Simulation summary

Ca8PdAu5 [I-4] | r²SCAN+rVV10 | electronic DOS in a window of about ±0.4 eV centered on the Fermi energy: 0.500 states/eV per atom
Y4P3Se [I4/mmm], Bi at the Y position (next to 5 P and 1 Se), 1 out of 16 | M06-SX | electronic DOS in a window of about ±0.4 eV centered on the Fermi energy: 0.169 states/eV per atom
Zr2MoRh [P4/mmm], Pb at the Mo position, 1 out of 8 | DFT-HSE06 | electronic DOS in a window of about ±0.4 eV centered on the Fermi energy: 0.622 states/eV per atom
Ta3Ge2 [P4/mbm] | DFT-HSE06 | electronic DOS in a window of about ±0.4 eV centered on the Fermi energy: 0.403 states/eV per atom
ZrTiN [Pmmn], C at the N position, 1 out of 8 | MS-B86bl | electronic DOS in a window of about ±0.4 eV centered on the Fermi energy: 0.671 states/eV per atom
LaPt4CuGa2 [R-3m], Si at the Ga position, 1 out of 8 | DFT (LDA) | electronic DOS in a window of about ±0.4 eV centered on the Fermi energy: 0.395 states/eV per atom
Ba2Sr3InGa5 [P-6m2], Sc at the Sr position (14-fold site), 1 out of 12 | r²SCAN+SOC | electronic DOS in a window of about ±0.4 eV centered on the Fermi energy: 0.558 states/eV per atom
RhSn4 [I41/acd] | HSE03 (remark: doubtful) | electronic DOS in a window of about ±0.4 eV centered on the Fermi energy: 0.325 states/eV per atom
SnMoPtSe6 [Cm] | mBEEF | electronic DOS in a window of about ±0.4 eV centered on the Fermi energy: 0.421 states/eV per atom
K4W2OCl10 [Fmmm] | HSEsol (remark: doubtful: the cells may differ in a second way, such as a distortion that only some of them made, so their differences needn't come from the stated change) | electronic DOS in a window of about ±0.4 eV centered on the Fermi energy: 0.308 states/eV per atom
Zr4GaGe7 [C2], Hf at the Zr position (next to 10 Ge), 1 out of 16 | r²SCAN+D3(BJ)-ATM | electronic DOS in a window of about ±0.4 eV centered on the Fermi energy: 0.221 states/eV per atom
Nb7Au [P4/mmm], neutral Au on the Nb site (site 2 of 3), 32-atom supercell | DFT-HSE06 | electronic DOS in a window of about ±0.4 eV centered on the Fermi energy: 0.750 states/eV per atom
Rh2PtAl [I-4m2], Pb substituting for Al, 1 in 8 | r²SCAN+rVV10 | electronic DOS in a window of about ±0.4 eV centered on the Fermi energy: 0.969 states/eV per atom
Co7Ge [Pmm2], neutral vacancy on the Ge sublattice, 32-atom supercell | DFT-PBEsol | electronic DOS in a window of about ±0.4 eV centered on the Fermi energy: 1.098 states/eV per atom | spin polarization near EF: -54.69 % | total spin moment per cell: 41.64 μ_B | largest atomic spin magnetic moment: 1.627 μ_B
TiWCrCo5 [Amm2] | DFT-PBEsol | electronic DOS in a window of about ±0.4 eV centered on the Fermi energy: 1.139 states/eV per atom | spin polarization near EF: 9.57 % | largest atomic spin magnetic moment: 1.138 μ_B
Pd2Al [Pnma], Mn at the Al position, 1 out of 8 | HSE12s | electronic DOS in a window of about ±0.4 eV centered on the Fermi energy: 0.284 states/eV per atom | spin polarization near EF: 0.19 % | total spin moment per cell: 4.793 μ_B | largest atomic spin magnetic moment: 4.503 μ_B
BaMg6Ag2Au2 [Amm2] | DFT-r2SCAN | electronic DOS in a window of about ±0.4 eV centered on the Fermi energy: 0.486 states/eV per atom | formation energy referenced to the P-6m2 phases of BaMg6Ag4 and BaMg6Au4: -11.99 meV atom⁻¹
Pt3In2 [P63/mmc], Ge substituting for In (site 1 of 3), 1 in 16 | r²SCAN+SOC | electronic DOS in a window of about ±0.4 eV centered on the Fermi energy: 0.232 states/eV per atom
ordered ScTe0.5Se0.5 [R3m], I at the Te position, 7.69% I substitution | DFT-HSE06 | electronic DOS in a window of about ±0.4 eV centered on the Fermi energy: 0.376 states/eV per atom
In2AlTe4 [I-42m] | AM05 (remark: doubtful: it relaxed to a cell whose proportions differ from the given one's by over 8%) | electronic DOS in a window of about ±0.4 eV centered on the Fermi energy: 0.347 states/eV per atom
Mg5Rh4In [P4/mmm] | optB88-vdW | electronic DOS in a window of about ±0.4 eV centered on the Fermi energy: 0.532 states/eV per atom
BaPt2In [P63/mmc], Sr at the Ba position, 1 out of 8 | DFT-r2SCAN (remark: doubtful) | electronic DOS in a window of about ±0.4 eV centered on the Fermi energy: 0.364 states/eV per atom
Sc4IrCu2In [R-3m] | SOGGA | electronic DOS in a window of about ±0.4 eV centered on the Fermi energy: 0.657 states/eV per atom
Zr4Ti3N7 [P-1], neutral vacancy on the N sublattice (next to 6 Zr), 28-atom supercell | MS1 | electronic DOS in a window of about ±0.4 eV centered on the Fermi energy: 0.385 states/eV per atom